## Nb1 Ni1 P2 (space group Pnma)
r²SCAN results
perceptual lightness L*: 75
colour parameter a*: 0.00
CIELAB b*: 3
C* (CIELAB color): 3

## CuIn2Se4 (space group C2/m)
r²SCAN+rVV10 results
perceptual lightness L*: 60
colour parameter a*: -1
CIELAB b*: -6
C* (CIELAB color): 6

## MAX-phase Cr₂GaN
r²SCAN results
perceptual lightness L*: 75
colour parameter a*: 3
CIELAB b*: 2
C* (CIELAB color): 4

## Ba3 La3 Sc1 Te8 (space group R-3m)
r²SCAN+rVV10 results
perceptual lightness L*: 53
colour parameter a*: -4
CIELAB b*: -12
C* (CIELAB color): 12

## Al6 Pd1 Rh5 (space group Immm)
r²SCAN results
perceptual lightness L*: 72
colour parameter a*: 3
CIELAB b*: 6
C* (CIELAB color): 6

## As1 Ba1 Bi1 Pt1 (space group Cmcm)
r²SCAN+rVV10 results
perceptual lightness L*: 72
colour parameter a*: 3
CIELAB b*: 6
C* (CIELAB color): 7

## Cu1 Rh4 Zn3 (space group I4/mmm)
r²SCAN results
perceptual lightness L*: 76
colour parameter a*: 0.00
CIELAB b*: -4
C* (CIELAB color): 4

## telluronevskite (Bi₃TeSe₂)
r²SCAN+rVV10 results
perceptual lightness L*: 80
colour parameter a*: -2
CIELAB b*: -5
C* (CIELAB color): 6

## Sc6InAs2Te3 (space group C2/m)
r²SCAN results
perceptual lightness L*: 65
colour parameter a*: 2
CIELAB b*: -2
C* (CIELAB color): 3

## In1 Ru1 Zr6 (space group R-3)
r²SCAN results
perceptual lightness L*: 80
colour parameter a*: 0.00
CIELAB b*: 3
C* (CIELAB color): 3

## Al12 Si1 (space group Im-3)
r²SCAN results
perceptual lightness L*: 97
colour parameter a*: 0.00
CIELAB b*: 0.00
C* (CIELAB color): 0.00

## Pd1 Pt4 Sb2 (space group P4/mmm)
r²SCAN results
perceptual lightness L*: 82
colour parameter a*: -2
CIELAB b*: 2
C* (CIELAB color): 3

## Sc3MgN (space group Pm-3m)
r²SCAN results
perceptual lightness L*: 72
colour parameter a*: 2
CIELAB b*: 6
C* (CIELAB color): 6

## CaMg3Pd4 (space group P4/mmm)
r²SCAN results
perceptual lightness L*: 83
colour parameter a*: -1
CIELAB b*: 4
C* (CIELAB color): 4

## delta-Ni₂Si
r²SCAN results
perceptual lightness L*: 77
colour parameter a*: 1
CIELAB b*: 5
C* (CIELAB color): 5

## As3 Au3 Ba1 (space group Pm-3n)
r²SCAN+rVV10 results
perceptual lightness L*: 79
colour parameter a*: 1
CIELAB b*: 5
C* (CIELAB color): 5